Computed values

* Mg3N2 in P63/mmc: r²SCAN largest ωLO among the polar modes 731 1/cm
* lisiguangite (BiCuPtS3): r²SCAN largest ωLO among the polar modes 370 1/cm
* rhombohedral Ag6MgF8 in R-3, #148: r²SCAN largest ωLO among the polar modes 472 1/cm
* orthorhombic germanous oxide in Pmn2_1, #31: r2SCAN and r2SCAN+rVV10 largest ωLO among the polar modes 705 1/cm
* triclinic MnInCr2O6 in P1, #1: r2SCAN+U and HSE06 largest ωLO among the polar modes 724 1/cm
* orthorhombic Gd7YO12 in I2_12_12_1, #24: r2SCAN and HSE06 largest ωLO among the polar modes 601 1/cm
* 2H delafossite copper(I) gallium oxide: r²SCAN largest ωLO among the polar modes 755 1/cm
* rhombohedral SrIn2P2 in R-3m, #166: r2SCAN and r2SCAN+rVV10 largest ωLO among the polar modes 320 1/cm
* hexagonal K3Bi in P63/mmc: r2SCAN and r2SCAN+rVV10 largest ωLO among the polar modes 133 1/cm
* triclinic MgGa2Te3Se in P1, #1: r2SCAN and r2SCAN+rVV10 largest ωLO among the polar modes 292 1/cm
* orthorhombic Ca2TaN3 in Cmc2_1, #36: r²SCAN largest ωLO among the polar modes 854 1/cm
* orthorhombic Ni2O(BO3) in Pnma, #62: r2SCAN+U and HSE06 largest ωLO among the polar modes 1383 1/cm
* Ca2TaWN5 in Cmc21: r²SCAN largest ωLO among the polar modes 939 1/cm
* PrAlO3 in Pm-3m: r²SCAN largest ωLO among the polar modes 766 1/cm
* tetragonal BiCu2InSe4 in I-42m, #121: r2SCAN and r2SCAN+rVV10 largest ωLO among the polar modes 213 1/cm
* ZnGaAlTe2Se2 in P1: r2SCAN and r2SCAN+rVV10 largest ωLO among the polar modes 371 1/cm
* monoclinic AgInSeS in Cc, #9: r2SCAN and r2SCAN+rVV10 largest ωLO among the polar modes 336 1/cm
* Bi13O20 in I23: r2SCAN and HSE06 largest ωLO among the polar modes 620 1/cm
* K2TiF6 in P-3m1: r²SCAN largest ωLO among the polar modes 678 1/cm
* X1-lanthanum monosilicate: r²SCAN largest ωLO among the polar modes 987 1/cm
* monoclinic BaZr2F10 in C2/c, #15: r²SCAN largest ωLO among the polar modes 638 1/cm
* trigonal Cr4V2O9 in P-3c1, #165: r2SCAN+U and HSE06 largest ωLO among the polar modes 740 1/cm
* orthorhombic Cu2SiTe2Se in Cmc2_1, #36: r²SCAN largest ωLO among the polar modes 371 1/cm
* monoclinic Ag2PdCr2S6 in C2/m, #12: r2SCAN and HSE06 largest ωLO among the polar modes 395 1/cm
* monoclinic Nb2Se9 in C2/c, #15: r2SCAN and r2SCAN+rVV10 largest ωLO among the polar modes 325 1/cm
* triclinic CuC3NH4I in P-1, #2: r2SCAN and r2SCAN+rVV10 largest ωLO among the polar modes 3161 1/cm
* Ni6PdO8 in Fm-3m: r2SCAN+U and HSE06 largest ωLO among the polar modes 643 1/cm
* hexagonal yttrium(III) nitride in P6_3/mmc, #194: r²SCAN largest ωLO among the polar modes 619 1/cm
* ZnAlSbTe in R3m: r2SCAN and r2SCAN+rVV10 largest ωLO among the polar modes 337 1/cm
* orthorhombic BeGeN2 in Pna2_1, #33: r²SCAN largest ωLO among the polar modes 933 1/cm
* triclinic BaAuF6 in P-1, #2: r2SCAN and HSE06 largest ωLO among the polar modes 619 1/cm
* trigonal AgZnFeF6 in P-31c, #163: r2SCAN+U and HSE06 largest ωLO among the polar modes 544 1/cm